DFT results

Q: What does BEEF-vdW on rescaled rev-vdW-DF2 geometries give for atomic Cl on the W(110) surface (1.8 Cl atoms/nm², most stable site) (remark: the same calculation in rev-vdW-DF2 missed its lab check on pure metals)?
A: The adsorption energy (Cl taken from gaseous HCl minus ½ H2, negative if exothermic) is -1.76 eV.

Q: What does r2SCAN+rVV10 on rescaled rev-vdW-DF2 geometries give for atomic B on the Ni-terminated δ-Ni2Si(100) surface (with b < a < c, B loading of 1.9 atoms/nm², in its most stable site) (remark: the same calculation in rev-vdW-DF2 missed its lab check on pure metals; the clean slab may be magnetic)?
A: The adsorption energy (B taken from gaseous BH3 minus 3/2 H2, negative if exothermic) is -0.54 eV.

Task: estimate the HSE06-D3(BJ) on r2SCAN+rVV10 geometries result for one H2 molecule on free-standing monolayer h-BN with a triangular 16-atom hole (ten B and six N) whose 12 rim atoms are replaced by O (two-sided asymmetry of the relaxed defect, with one side defined as upper) (remark: r2SCAN+rVV10 missed its lab check on the few such cases measured).
Answer: adsorption energy (in its physisorption well on the upper side, negative if bound) -0.043 eV